Computed values

Within r2SCAN+rVV10, C5H4ClN3O2 (No. 62) is found to have an E above hull of 429 meV/atom, an atomization energy per atom of 4.76 eV/atom and a ρ_calc of 1.86 g cm⁻³.